Calculated properties

We ran vdW-DF2 on In2ScAlN4 (Cm, no. 8) and found that its conduction-band effective mass is 0.20 m_e.

When Sr2HgP2 (Ibam) is calculated with mBJ, the conduction-band effective mass is 0.87 m_e.

We ran LDA on Sc2AlIn3N6 (C2/m) (+2.25% shear strain between [100] and [010]) (remark: doubtful) and found that its conduction-band effective mass is 0.24 m_e.

When WMo2S4Se2 (P3m1, no. 156) (+2.25% strain along [1-100], no Poisson relaxation) is calculated with GFN1-xTB (tight binding) (remark: doubtful: it relaxed to a cell whose proportions differ from the given one's by over 8%), the conduction-band effective mass is 0.82 m_e.

We ran PBEsol on BaPbSn2O6 (Pmm2) and found that its conduction-band effective mass is 0.24 m_e.

We ran PBE on SrPbTi2O6 (Fm-3m) and found that its conduction-band effective mass is 0.62 m_e.

We ran PBE on Zn4Se3Te (Cm, no. 8) and found that its conduction-band effective mass is 0.08 m_e.

We ran GFN1-xTB (tight binding) on a sheet of Mo3S4Se2 and found that its conduction-band effective mass is 0.56 m_e.

When Ga5AlP6 (Cm) (-2% uniaxial strain along [010]) is calculated with PBE, the conduction-band effective mass is 0.34 m_e.

We ran PBE on Y3AlO6 (Cm, no. 8) (+2.4% biaxial (001) strain at constant perpendicular cell length) and found that its conduction-band effective mass is 0.46 m_e.

When InGa3Al2P6 (R3, no. 146) is calculated with PBEsol, the conduction-band effective mass is 0.14 m_e.

When SrTiO3 (Amm2) is calculated with PBE, the conduction-band effective mass is 0.66 m_e. Experimentally, SrTiO3 (phase not stated) has an electron mass of 5 m_e (1.4e+20 carriers per cm³, 0.3 to 4 K, density-of-states, all ellipsoids, n-type, electronic heat capacity).

When C2Si (Imm2, no. 44) is calculated with PBE, the conduction-band effective mass is 0.34 m_e.

When ZnSiN2 (R-3m, no. 166) (+1.8% shear deformation between [0001] and [11-20]) is calculated with r²SCAN, the conduction-band effective mass is 0.40 m_e.

When Os4GeSi3 (R3, no. 146) (under biaxial strain of -1.5% in the (11-20) plane) is calculated with PBEsol (remark: doubtful: the k-points may have missed a band edge, or a crossing of bands), the conduction-band effective mass is 2.43 m_e.

When a sheet of Hf3S4Se2 is calculated with PBEsol (remark: doubtful), the conduction-band effective mass is 0.40 m_e.

We ran PBE on Ca2ZrTiO6 (Fm-3m, no. 225) and found that its conduction-band effective mass is 0.61 m_e.

We ran PBE on ScInBN3 (P3m1, no. 156) and found that its conduction-band effective mass is 0.39 m_e.

We ran PBEsol+D3(BJ) on AlB3N4 (Imm2, no. 44) (pressure: 1 GPa) and found that its conduction-band effective mass is 0.60 m_e.

We ran r²SCAN on MgCd3S2Se2 (Cm, no. 8) (under biaxial strain of -1% in the (001) plane) and found that its conduction-band effective mass is 0.16 m_e.

When YAl2InN4 (Pmm2) is calculated with PBE (remark: doubtful), the conduction-band effective mass is 0.16 m_e.

When Sn2ZnS2Se (P3m1, no. 156) is calculated with PW91, the conduction-band effective mass is 0.79 m_e.

We ran PBEsol on AgBiNb2O6 (Pmm2, no. 25) (remark: doubtful: the gap is so narrow that the bands may be inverted) and found that its conduction-band effective mass is 0.45 m_e.

When La2ScGaO6 (P-6m2, no. 187) is calculated with PBE, the conduction-band effective mass is 0.65 m_e.

We ran PBE on Al3As2PO12 (C2, no. 5) (under uniaxial strain of -1.6% in the [001] direction) and found that its conduction-band effective mass is 0.64 m_e.

When MgCdZn2S4 (P3m1, no. 156) is calculated with PBEsol+U, the conduction-band effective mass is 0.19 m_e.

We ran GLLB-SC on double perovskite Cs2CuBiCl6 (pressure: 2 GPa) and found that its conduction-band effective mass is 0.38 m_e.

When CO2 (P6222, no. 180) is calculated with r²SCAN, the conduction-band effective mass is 1.24 m_e.

When BaCaHf2O6 (P4/mmm, no. 123) is calculated with r²SCAN, the conduction-band effective mass is 0.50 m_e.

We ran optB88-vdW on LaAgTa2O7 (I-4m2) and found that its conduction-band effective mass is 0.50 m_e.

When BaSrZrTiO6 (Pmm2, no. 25) (under uniaxial strain of -0.75% in the [001] direction) is calculated with vdW-DF-C09, the conduction-band effective mass is 0.58 m_e.

We ran PBEsol+U on Pb2HfTiO6 (R3m, no. 160) (remark: doubtful) and found that its conduction-band effective mass is 0.29 m_e.